DFT results

## orthorhombic Ta4ReN3 in Amm2
DFT (r2SCAN) results
total magnetic moment per atom: 0.00 Bohr magnetons per atom

## hexagonal AlGe2Se in P6_3/mmc
r²SCAN+rVV10 results
total magnetic moment per atom: 0.00 Bohr magnetons per atom

## orthorhombic BaTeCl in Cmce
r²SCAN+rVV10 results
total magnetic moment per atom: 0.00 Bohr magnetons per atom

## ZnPtO2 in P42/mmc
DFT (r2SCAN) results
total magnetic moment per atom: 0.00 Bohr magnetons per atom

## tetragonal BaI2 in P4_2/mnm
hybrid DFT (HSE06) results
total magnetic moment per atom: 0.00 Bohr magnetons per atom

## LiZnAsS4 in I-4
r²SCANh results
total magnetic moment per atom: 0.00 Bohr magnetons per atom

## monoclinic CaMg3Ni2H8 in P2_1
DFT (r2SCAN) results
total magnetic moment per atom: 0.00 Bohr magnetons per atom

## rhombohedral Tl8TiO6 in R-3
r²SCAN+rVV10 results
total magnetic moment per atom: 0.00 Bohr magnetons per atom

## KTi7C26S14 in P3
r²SCAN+rVV10 results
total magnetic moment per atom: 0.00 Bohr magnetons per atom

## tetragonal MgGa4As2S4 in I-42d
r²SCAN+rVV10 results
total magnetic moment per atom: 0.00 Bohr magnetons per atom

## monoclinic Gd2IrTe in P2_1/m
r²SCAN+rVV10 results
remark: the magnetic order is undecided
total magnetic moment per atom: 0.00 Bohr magnetons per atom

## orthorhombic Au5Al6O12 in Amm2
DFT (r2SCAN) results
total magnetic moment per atom: 0.00 Bohr magnetons per atom

## tetragonal NaCa2Mn2V3O12 in I4_1/acd
r²SCAN+U results
total magnetic moment per atom: 0.00 Bohr magnetons per atom

## monoclinic InGeO2N in C2/m
hybrid DFT (HSE06) results
total magnetic moment per atom: 0.00 Bohr magnetons per atom

## monoclinic TlCaB5O10 in P2_1/c
DFT (r2SCAN) results
total magnetic moment per atom: 0.00 Bohr magnetons per atom

## hexagonal CsTi2W7Si18N36 in P-6m2
DFT (r2SCAN) results
remark: the magnetic order is undecided
total magnetic moment per atom: 0.01 Bohr magnetons per atom